Calculated properties

La6InGa (No. 123) was studied in r2SCAN, where its plasma energy equals 3.56 eV, its √⟨v_F²⟩ equals 3.45 ×10⁵ m/s, its bulk resistivity × electron mean free path equals 14.7 ×10⁻¹⁶ Ω m², its min. plasma freq. equals 3.56 eV, its ωp,max equals 3.57 eV and its product of resistivity and electron mean free path along the most favourable axis equals 14.6 ×10⁻¹⁶ Ω m².